DFT results

α-cristobalite SiO2(101) with 4.9 single silanols per nm², reaction O-AlMe2* + tBuOH → O-AlMe(OtBu)* + CH4 (co-reactant's ligand exchange; following O-H* + AlMe3 → O-AlMe2* + CH4; the grafted Al is bonded to one O and one OH of the surface), 1.63 nm² cell by r²SCAN+rVV10 → top of the slab's occupied states referenced to vacuum before the step -6.67 eV, lowest unoccupied eigenvalue of the slab prior to the step (E_vac = 0) -1.56 eV, outward dipole moment of the cell at the transition state relative to the unreacted surface 0.67 e Å